{"compound": "rhombohedral BiNaO2", "space_group": "R-3m, no. 166", "system": "(10-10) plane strained biaxially by +4.5%", "method": "PBE", "lattice parameter along the a axis [Å]": 3.519, "cell length c [Å]": 17.98, "D_calc [g cm⁻³]": 6.603, "average nearest-neighbor distance ⟨dNN⟩ [Å]": 2.446, "d_min(Bi–first shell) [Å]": 2.427, "largest Bi–ligand distance in the first coordination shell [Å]": 2.477}
{"compound": "Ga8As7P", "space_group": "P3m1", "system": "-1.6% biaxial strain in the (0001) plane", "method": "PBEsol", "lattice parameter along the a axis [Å]": 3.906, "cell length c [Å]": 26.32, "D_calc [g cm⁻³]": 5.316, "average nearest-neighbor distance ⟨dNN⟩ [Å]": 2.406, "d_min(Ga–first shell) [Å]": 2.365, "largest Ga–ligand distance in the first coordination shell [Å]": 2.455}
{"compound": "orthorhombic CuMgP", "space_group": "Pnma, no. 62", "method": "LDA", "remark": "without LO-TO splitting", "ω_max(Γ) [1/cm]": 358}
{"compound": "Fe2HgCd", "space_group": "Fm-3m", "method": "PBEsol", "remark": "not the ground state", "magnetic moment per atom [μB per atom]": 0.0}
{"compound": "cubic ordered InSb0.25P0.75", "space_group": "P-43m, no. 215", "system": "at the lattice parameters of In4SbAs3", "method": "LDA", "average nearest-neighbor distance ⟨dNN⟩ [Å]": 2.638, "avg. NN distance at the P site (4 neighbors) [Å]": 2.618}
{"compound": "trigonal Ge2Ga2O5", "space_group": "P-3m1, no. 164", "method": "PBE", "remark": "doubtful: it includes the strain energy of another functional's geometry", "formation energy from the elements [eV per atom]": -1.2}
{"compound": "rhombohedral Ga4Br7", "space_group": "R-3m, no. 166", "method": "r2SCAN", "electron band mass [m0]": 0.59}
{"compound": "ZrTiO4", "space_group": "P-4m2", "method": "PBEsol", "volume [Å³ per atom]": 10}
{"compound": "cubic SnNi2Pd", "space_group": "Fm-3m, no. 225", "method": "PBE", "volume [Å³ per atom]": 14}
{"compound": "cubic FePb2I6", "space_group": "Fm-3m, no. 225", "method": "LDA", "volume [Å³ per atom]": 30}
{"compound": "rhombohedral AlGaO3", "space_group": "R32, no. 155", "system": "(10-10) plane strained biaxially by -3.6%", "method": "PBE", "strain energy [meV atom⁻¹]": 32.83, "mean in-plane normal stress in the tension-positive convention [GPa]": -15.73}
{"compound": "rhombohedral barium titanium oxide", "space_group": "R3m, no. 160", "method": "GW (G0W0 from PBE)", "theoretical band-gap energy [eV]": 3.9, "experiment": "BaTiO3 (tetragonal, P4mm): band gap 3.3 eV"}
{"compound": "MoW2Nb2S10", "system": "2D sheet", "method": "PET-MAD-S 1.6 (machine-learned potential)", "formation energy from the elements [eV per atom]": -1.1}
{"compound": "trigonal PbSi5Ge6", "space_group": "P3m1, no. 156", "system": "+1% [0001] uniaxial strain", "method": "AM05", "DOS near EF (about ±0.4 eV) [states/eV per atom]": 0.126, "strain energy [meV atom⁻¹]": 0.607, "applied uniaxial stress (σ > 0 for tension) [GPa]": 0.907}
{"compound": "tetragonal AlBN2", "space_group": "P-4m2, no. 115", "system": "(100) plane strained biaxially by -1%", "method": "PBE", "electron band mass [m0]": 0.42}
{"compound": "Ba2SrRu3O9", "space_group": "P4/mmm", "method": "PBEsol", "D_calc [g cm⁻³]": 7.202, "average nearest-neighbor distance ⟨dNN⟩ [Å]": 2.135, "lattice parameter along the a axis [Å]": 3.966, "cell length c [Å]": 11.87, "avg. NN distance at the Ru site (6 neighbors) [Å]": 1.982}